Simulation summary

1. low quartz (silica), point defect Te(O), net spin 2 μB at charge +2 and 1 μB at charge +1, in a metastable form at charge +2: DD-r2SCAN (remark: such values missed their lab check) E_em^vert (e⁻ capture, initial q = +2) 5.52 eV, vertical electron photoionization energy of the defect in charge state +1 9.70 eV, vertical photoluminescence energy for hole capture at charge +1 0.88 eV, vertical optical transition energy for hole ionization at q = +2 5.06 eV
2. LaPdSn2 (Cmcm), r2SCAN structure, axes a < c < b: LAK + Boltzmann transport with a constant mean free path (remark: the same calculation in r2SCAN missed its lab check; so anisotropic that a polycrystal's value can lie far from the mean) apparent carrier concentration from the magnitude of the mean Hall coefficient at 295 K 1.94 ×10²² cm⁻³, μ_Hall/ℓ (T = 295 K, MFP ℓ in nm) 1.68 cm2/V·s
3. gas-phase dissociative electron attachment e⁻ + Hacnac → acnac⁻ + H, parent molecule: 4-methylamino-3-penten-2-one, acnac: the neutral radical of the 4-methylamino-3-penten-2-onato ligand: B2GP-PLYP-D3(BJ)//ωB97X-D3(BJ) (remark: not checked against measurements) 0 K thermochemical threshold energy 1.73 eV
4. pristine RuAl (110) facet, C atom (bonded to 3 H and Al) of intact adsorbed AlMe3, coverage 1.00 per nm²: PBEsol ΔSCF on r2SCAN+rVV10 geometries (remark: its lab check passed, but had no case like this) C 1s XPS peak position on a Fermi-referenced binding-energy scale calibrated with one measured line 283.27 eV
5. cubic calcium fluoride, point defect O(F): DD-RSH-CAM (remark: this method missed its lab check on levels) FWHM at 300 K of the luminescence from hole capture by a centre of charge -1 0.85 eV
6. Si(100)-(2×1) with one OH and one H on each dimer, all OH on the same side of the dimer row, after replacing 0.8 OH per nm² by Cl, reaction OH(surface) + HCl(g) → Cl(surface) + H2O(g), 1.18 nm² cell: HSE06//r2SCAN+rVV10 (remark: r2SCAN+rVV10 missed its lab check on metals) avg. reaction energy, zero to current coverage -0.19 eV
7. Rb + Pd system (two neutral atoms in free space), lowest electronic state found, classical scattering by the repulsive part of the potential, Pd striking Rb at rest, by laboratory energy: scalar-relativistic r2SCAN (remark: not checked against measurements) nuclear stopping cross-section S_n(E) at E = 225 eV 514 eV Å², nuclear stopping cross-section S_n(E) at E = 674 eV 1010 eV Å², nuclear stopping cross-section S_n(E) at E = 2245 eV 1910 eV Å², nuclear stopping cross-section S_n(E) at E = 6735 eV 2990 eV Å²
8. W3O8 (Pbam): rev-vdW-DF2 maximum phonon frequency without non-analytical term correction (NAC) 936 cm⁻¹, ZPE 0.072 eV/atom, vibrational contribution to the molar entropy at 298 K, per mole of formula units 200.4 J/(mol K)
9. gas-phase dissociative ionization e⁻ + AlH2(OtBu) → AlH2 + OtBu⁺ (rearranged) + 2 e⁻: r2SCAN-D4//ωB97X-D3(BJ) (remark: not checked against measurements) 0 K thermochemical threshold energy 10.67 eV
10. pristine MgO (100) facet, surface Mg atom (bonded to H and 5 O; level with the adsorbate-free surface's top heavy atom; one of 2 alike) beside intact adsorbed SiH3(NiPr2), coverage 0.71 per nm²: r2SCAN ΔSCF on r2SCAN+rVV10 geometries (remark: its lab check passed, but had no case like this; its calibration, in a metal, may not carry over) BE(Mg 2p3/2) relative to E_vac of the surface prior to adsorption (single-line experimental calibration) 53.59 eV
11. the gas-phase dissociative ionization e⁻ + AlH3(CO) → AlH2(CO)⁺ + H + 2 e⁻: B2GP-PLYP-D3(BJ)//ωB97X-D3(BJ) (remark: not checked against measurements) 0 K thermochemical threshold energy 9.98 eV
12. gas-phase reaction AlEt3(PMe3) → AlEt3 + PMe3: CCSD(T)//PBE0-D3(BJ) bond dissociation enthalpy at 298 K 94.6 kJ mol⁻¹
13. near-interfacial nitrogen vacancy in the Si3N4/Si(111) system, 4.2 Å into the amorphous Si3N4 from interface 2, at a site bonded to 3 Si, Fermi level at the VBM of Si, against N2 molecules: r²SCAN (remark: one site in one model; includes a wider rearrangement of the stack; not converged with the cell's size; not checked against measurements) defect formation energy E_f for q = 0 2.59 eV, defect formation energy E_f for q = -1 3.98 eV
14. gas-phase ligand-exchange reaction Ti(CH3)Cl3 + AlH3 → TiH(CH3)Cl2 + AlH2Cl: PBE0-D3(BJ)//ωB97X-D3(BJ) (remark: not checked against measurements) enthalpy of reaction at 298 K 30.4 kJ mol⁻¹
15. polar orthorhombic (Pca21) ZrO2 with Gd on 12.5% of the cation sites, Si on 6.25% of the cation sites and compensating vacancies on 3.12% of the O sites, stress-free, one quasi-random Zr26Gd4Si2O62 cell: LDA (remark: not checked against measurements; the polar phase is strongly distorted) mean high-frequency relative permittivity 5.21
16. pseudomorphic Co/Ni(111), 3 monolayers: r2SCAN+rVV10 Φ 5.27 eV, d_min(first layer–Ni_sub) 2.46 Å, average Bader charge of the first-layer atoms 0.06 e, magnitude of the Hirshfeld spin moment per top-layer atom 1.83 μ_B, first moment of the top layer's d-projected DOS relative to E_F -1.83 eV
17. gas-phase dissociative electron attachment e⁻ + GaMe(O2CH) → Ga(O2CH) + CH3⁻: PBE0-D3(BJ)//ωB97X-D3(BJ) (remark: not checked against measurements) 0 K thermochemical threshold energy 1.15 eV
18. SiMe3(OMe) adsorbed on amorphous Al2O3 with 7.2 OH per nm², coverage 0.90 per nm², intact: RPA@PBEsol//r2SCAN+rVV10 (remark: not checked against measurements; one small patch, and a learned potential made the glass; the surface is metastable, as it has a lower form) adsorption energy, negative when adsorption is favourable -0.92 eV
19. ordinary oxygen site in the vicinity of the interface of amorphous HfO2 on amorphous In2O3, 6.5 Å into the amorphous In2O3 from interface 1, total charge +1, reaction: O-H → H on another O, sought towards the channel's middle: HSE06 (remark: one path at one site in one model; the reactants have a lower arrangement; not checked against measurements) ΔE‡ (forward) 0.54 eV
20. H at an O vacancy site in amorphous In W oxide with In and W in the atomic ratio 14:1, charge +1, with H bonded to In at 1.98 Å, In at 2.15 Å, and 2.61 Å from the nearest O: r²SCAN (remark: a learned potential made the glass; this method's wavenumbers just missed their lab check) highest harmonic vibrational frequency of H 1102 cm⁻¹, net Bader charge of H -0.49 e
21. the reaction C2H5* → CH3CH* + H* on Ir(211): RPBE//rev-vdW-DF2 (remark: not checked against measurements) reaction energy with each species adsorbed separately -0.53 eV
22. gas-phase ion-pair formation e⁻ + GaCl2(OPh) → GaCl2⁻ + OPh⁺ + e⁻: r2SCAN-D4//ωB97X-D3(BJ) (remark: not checked against measurements) 0 K thermochemical threshold energy 8.53 eV
23. wurtzite ZnO (P63mc), Ti on Zn's site, in its lowest form at each charge: r²SCAN (remark: not checked against measurements) relaxation volume for q = +2, E_F at the VBM 8.3 Å3, relaxation volume (charge state +2, electron reservoir at the CBM) 11.6 Å3, gradient of formation energy against tensile biaxial strain, (001) plane, charge +2, p-type limit (E_F at VBM) -112 meV/%, rate of change of formation energy with axial tensile strain, stress applied along [100] only, charge +2, electron chemical potential at the valence band maximum -29 meV/%
24. CsCl-type RuSi(110) slab with one B-for-Ru substitution 0.2 Å below its Ru/Si-terminated surface, B relaxes off the site: rev-vdW-DF2 height of the boron atom over the uppermost atoms of the pristine surface -0.73 Å, deviation of the boron atom from the regular lattice position 1.97 Å, shortest B–Si distance 2.04 Å, shortest B–Ru distance 2.07 Å, q_Bader(B) -0.69 e, maximum atomic displacement d_max in the host 1.07 Å